Computed values

Task: estimate the HSE06 on r2SCAN geometries result for C on In's site at the P core of the 30° Shockley partial in InP [F-43m] (Burgers vector 1/6⟨112⟩, line along ⟨110⟩, glide plane (111), core structure: glide set, with its core atoms paired along the line, one defect per 16.7 Å of line) (remark: the same calculation in r2SCAN missed its lab check in Si).
Answer: defect–dislocation interaction energy, attraction counted as positive, Fermi energy 0.55 eV above the valence band edge 0.79 eV and defect–dislocation interaction energy, attraction counted as positive, Fermi energy 1.29 eV above the valence band edge 1.66 eV

Q: What does r2SCAN-D4/SMD//B3LYP-D4 give for the aqueous GeH(SiH$_{3}$)$_{2}$-SiH$_{3}$ + HF reaction (Ge–Si cleavage, SiGe cluster model) (extra explicit H2O: 3, etchant: 1 mol/L, pathway: direct, no adduct) (remark: this method missed its lab check)?
A: The Gibbs free energy of the reactant complex relative to the separated reactants at 25 °C is 32.5 kJ/mol, the ΔG‡ relative to separated reactants (Ge–F forming, Ge–Si breaking, 4 H transfers, 25 °C) is 179.4 kJ/mol and the Gibbs free energy change from the separated reactants to the product complex at 25 °C is 39.9 kJ/mol.

Q: What does r2SCAN+rVV10 give for CHF3 adsorbed on Ge(100)-(2×1), with one H on each dimer atom (coverage 0.78 per nm², intact)?
A: The E$_{def}$(surface) is 0.00 eV, the adsorbate deformation energy is 0.00 eV, the adsorbate-surface interaction energy E$_{int}$ at the adsorbed geometry is -0.22 eV, the non-local van der Waals contribution to the adsorption energy is -0.15 eV, the ΔE$_{ZPE}$ on adsorption is 0.01 eV and the highest harmonic ν̃ of the adsorbate is 3109 cm^-1.

Q: What does r²SCAN give for fcc Rh Σ9 (114)[1$\bar{1}$0] symmetrical tilt grain boundary with O impurity (interstitial site of lowest energy, 1 impurity atom per 1.23 nm²) (remark: this method missed its lab check)?
A: The solute segregation energy, referenced to an interstitial site in bulk Rh (negative values favour segregation) is -1.24 eV.

Q: What does LAK on r2SCAN geometries give for a Ga atom (bonded to 4 O; 3.39 Å from the defect) at interstitial H (charge +1; as a hydroxyl; nearest metals Zn at 2.4 Å, Ga at 2.5 Å, In at 2.7 Å, Zn at 2.8 Å and Ga at 3.1 Å) in amorphous In-Ga-Zn-O (In:Ga:Zn = 2:1:1) (remark: such values missed their lab check; a learned potential made the glass)?
A: The quadrupole interaction constant C_Q of the ⁷¹Ga nucleus is 23.2 MHz.

Task: estimate the harmonic transition-state theory on RPBE//rev-vdW-DF2 result for the reaction SiHCH3* → CH3* + SiH* on Si/Ti-terminated C54-TiSi2(131) (axes a < b < c).
Answer: log10 of the rate constant of the forward reaction in s⁻¹ at 200 °C 3.3, log10 of the rate constant of the forward reaction in s⁻¹ at 300 °C 4.9, log10 of the rate constant of the forward reaction in s⁻¹ at 400 °C 6.1 and log10 of the reverse rate coefficient in s⁻¹ per surface site at 300 °C, for unit coverages of the reacting species 8.5

Q: What does r2SCAN+rVV10 give for an unsupported ultrathin film of rutile-phase TiO$_{2}$ (P42/mnm) consisting of 6 cation planes parallel to (110) (bare 2×1 slab) (remark: not checked against measurements; the k-mesh can miss a band edge)?
A: The electron affinity from the bulk CBM, averaged over both surfaces is 5.26 eV.

Q: What does r²SCAN give for O in an interstitial site at the commensurate MoSi$_{2}$(110)/TiN(111) interface, MoSi$_{2}$ in its tetragonal form and TiN with N termination (area per solute 0.71 nm², supercell with 4:9 surface cells, rotation angle 0.1°, in-plane strains in TiN of 0.9% and 0.6%) (remark: this method missed its lab check; an idealized interface, with no sites tried inside the TiN; the fracture surfaces are metastable)?
A: The change in ideal work of separation per segregant atom, Rice-Wang thermodynamic model, segregant on the MoSi$_{2}$ fracture surface (negative if embrittling) is -0.73 eV and the areal change in work of separation caused by the solute (negative if embrittling), solute on the MoSi$_{2}$ fracture surface is -0.17 J m-2.

Q: What does HSE06+rVV10 on r2SCAN+rVV10 geometries give for a single Zn atom on free-standing graphene with a divacancy, 4 rim atoms replaced by N and O in turn (remark: the same calculation in r2SCAN+rVV10 missed its lab check)?
A: The binding energy at the global-minimum site with respect to the free atom, positive if bound is 1.15 eV, the relative energy of the permeation transition state (reference: isolated atom) is -0.48 eV, the energy change from an adatom on the pristine sheet to the most stable site is -0.99 eV and the transition-state energy for passing through the sheet, relative to an adatom on the pristine sheet is -0.32 eV.

Q: What does r²SCAN give for a Ga atom (bonded to 4 O; 3.05 Å from the defect) at an O vacancy holding one H (charge -1; as H on metal; the missing O was bonded to 3 Ga; nearest metals Ga at 1.6 Å, In at 1.8 Å, Ga at 2.1 Å, Ga at 3.1 Å and Ga at 3.4 Å) in a-InGaO (In:Ga = 1:5) (remark: not checked against measurements; a learned potential made the glass; metals trap two of the electrons, and in HSE06 such forms are almost never as stable as charge +1; without the cell's charged background, about 0.2 eV higher per unit of positive charge; with the core hole its sign may differ)?
A: The initial-state Ga 1s core-level binding energy shift relative to the Ga average in the defect-free film is 0.30 eV and the initial-state ΔBE(Ga 1s) vs. the same atom without the defect is 0.10 eV.

Task: estimate the a collision-limit estimate on r2SCAN-D4//PBE0-D3(BJ) with Lindemann falloff result for the gas-phase reaction WOBr3 → WBr3 + O (remark: not checked against measurements).
Answer: log10 of an upper bound on the rate constant in s⁻¹ at 300 °C, in 100 Pa of N$_{2}$ -46.6

Q: What does r²SCAN give for the Σ21 (4-21)[11-2] symmetric tilt grain boundary in CsCl-type NiAl?
A: The d$_{min}$(Al-Al) is 2.67 Å, the min. Al-Ni interatomic distance, d$_{min}$ is 2.25 Å and the d$_{min}$(Ni-Ni) is 2.40 Å.

Task: estimate the HSE06 result for a Mg$_\text{Si}$-H$_\text{i}$ pair in β-Si$_{3}$N$_{4}$ (charge 0, spin 1/2, about Cs symmetry, nucleus: H with 1 N at 1.03 Å and 1 Mg at 2.12 Å, part of the defect, 3.75 Å from the atom with the most spin).
Answer: weakest principal component of the ¹H hyperfine interaction -0.99 MHz, intermediate-magnitude principal value of the ¹H hyperfine tensor -1.23 MHz and strongest principal component of the ¹H hyperfine interaction 2.17 MHz

Task: estimate the r²SCAN result for Cl at a vacancy trap on the Al sublattice of CuAl$_{2}$ [I4/mcm, No. 140] (Cl coordination: 4 Al + 2 Cu).
Answer: closest Cl-Al contact 2.38 Å, closest Cl-Cu contact 2.85 Å and distance from Cl to the nearest ideal Al lattice site (vacant) 1.31 Å

Task: estimate the ωB97M-V/C-PCM//B3LYP-D4 with no outer waters and a literature proton hydration energy result for [PtCl(OH)₅]²⁻ + H⁺ + Cl⁻ ⇌ [PtCl₂(OH)₄]²⁻ + H₂O in water (remark: not checked against measurements, and ωB97M-V/SMD's mean absolute error on binding constants is 8.1 log units).
Answer: log10(K$_{eq}$) at T = 25 °C 12.4

Task: estimate the transition-state theory on optB88-vdW//r2SCAN+rVV10 (no better than guessing on published processes) result for the initial uptake of (cyclopentadienyl)tris(dimethylamido)hafnium after the inhibitor diethyl sulfide (100 Pa; a full layer wherever it stays) on bare Ru(0001) versus amorphous HfO2 with 6.7 OH per nm² (precursor at 10 Pa) (remark: r2SCAN+rVV10 missed its lab check on sticking probabilities; first steps on ideal surfaces, not a film's selectivity; one patch of a glass that a learned potential made; this approach missed its lab check on selectivity; uptake on Ru(0001) is rough).
Answer: orders of magnitude by which uptake on Ru(0001) is faster than on HfO$_{2}$ at 150 °C -11.2, orders of magnitude by which uptake on Ru(0001) is faster than on HfO$_{2}$ at 250 °C -11.2 and orders of magnitude by which uptake on Ru(0001) is faster than on HfO$_{2}$ at 350 °C -11.1